Computed values

Calculations on interstitial O near the interface of monoclinic HfO2(001) on amorphous SiO2 (5.1 Å into the monoclinic HfO2 from interface 2, bonded to 3 Hf + 1 O at charge +2, bonded to 3 Hf at charge -2) with TASK (remark: one site in one model; the defect moves or rebonds away from this site; the same calculation in HSE06 missed its lab check) yield a transition level above valence band of monoclinic HfO2 (0/-2) of 1.09 eV.